Formula  Symmetry  Case  Theory  Remark  Result
WAl12  Im-3, #204  Ge-for-W substitution, site fraction 1/4  HSE06  -  N(E) within ~0.4 eV of EF 0.259 states/eV per atom
Ba8Ir4Al3Ga  R3m, #160  -  HSE06  -  N(E) within ~0.4 eV of EF 0.786 states/eV per atom; energy of mixing ΔE_mix (reference states: Ba2IrAl and Ba2IrGa, both in space group R3m) -0.484 meV atom⁻¹
Ta5NbSi4  P4/m, #83  -  MS-B86bl  -  N(E) within ~0.4 eV of EF 0.529 states/eV per atom; energy of mixing ΔE_mix (reference states: Nb3Si2 and Ta3Si2, both in space group P4/mbm) 7.823 meV atom⁻¹
Hf8Ga2C3N3  P-3m1, #164  -  vdW-DF3-opt2  -  N(E) within ~0.4 eV of EF 0.242 states/eV per atom
SrPtAl6  P4/mmm  -  SCAN  doubtful  N(E) within ~0.4 eV of EF 0.261 states/eV per atom
LuCuIn  P31m, #157  -  r2SCAN-L  -  N(E) within ~0.4 eV of EF 0.395 states/eV per atom
TaTi3Si2Ge2  Pmm2, #25  Nb-for-Ta substitution, site fraction 1/4  r²SCAN  -  N(E) within ~0.4 eV of EF 0.517 states/eV per atom
ZrNiCuAl  F-43m  Pb substituting for Al, 1 in 8  HISS  -  N(E) within ~0.4 eV of EF 0.254 states/eV per atom